Simulation summary

hexagonal Ru2WB5 [P-6m2, No. 187] / DFT (r2SCAN) / volume: 9.4 Å³ per atom
rhombohedral YLa [R-3m, No. 166] / DFT (PBEsol) / magnetization M: 0.00 μB per atom
cubic K2CsSb / a fit to the RPA's screening (on r2SCAN's bands) / range-separation parameter of the model dielectric function: 1.07 Å⁻¹
Na7TlSe2 [I4/mmm] / r2SCAN+rVV10 / energy width ΔE of the transparent range above the lowest plasmon resonance: 0.39 eV / width of the hyperbolic energy window: 1.17 eV / metric chroma (C*): 9 / CIE L*: 64 / a* (+ red, − green): -9 / CIE 1976 colour parameter b*: 0.00
Ga2GeTe [I-42d] / r2SCAN+rVV10 / CBM effective mass: 0.06 m0
hexagonal Sc2B2Cl [P6_3/mmc, No. 194] / r2SCAN+rVV10 / volume: 13.0 Å³ per atom
PdAu [P-6m2] / DFT (r2SCAN) / lowest principal resistivity ρ_min at 300 K (phonon scattering only): 5.43 μΩ-cm / maximum-to-minimum directional resistivity ratio: 1.15 / phonon-limited resistivity at 77 K from the Ziman formula (r2SCAN): 1.07 μΩ-cm / temperature coefficient of the phonon-limited resistivity at 300 K in r2SCAN: 0.35 % per K / Drude relaxation time at 300 K (r2SCAN): 25.4 fs / Drude plasma frequency calculated with r2SCAN: 5.82 eV
tetragonal Zn2IrMg [I4/mmm, No. 139] / a learned potential, quasi-harmonic to first order, on a structure that the potential relaxed and DFT didn't / MLIP-predicted CLTE at T = 300 K, averaged over the three axes: 13.2 10⁻⁶/K / average coefficient of linear thermal expansion between 300 and 1000 K from a machine-learned interatomic potential: 13.8 10⁻⁶/K / mean Grüneisen constant at 300 K using a machine-learned force field: 1.88 / thermal pressure coefficient at 300 K from a machine-learning potential: 5.08 MPa/K / a-axis CTE at 300 K (MLIP): 13.5 10⁻⁶/K / linear thermal expansivity parallel to b at T = 300 K (machine-learned force field): 13.5 10⁻⁶/K